Sr3SiO5 in P4/ncc, No. 130, silver-on-strontium substitution (Ag_Sr) (6-fold site), substitution level 1/12 | DFT (r2SCAN) | total spin moment ms of the cell: 1 μ_B | largest local magnetic moment (spin contribution): 0.358 μ_B
chalcopyrite CuAlSe2, scandium-on-copper substitution (Sc_Cu), substitution level 1/8 | BEEF-vdW (remark: doubtful: the moment doesn't fit the electron count, so bands are partly filled on this k-mesh) | total spin moment ms of the cell: 1.584 μ_B | largest local magnetic moment (spin contribution): 0.797 μ_B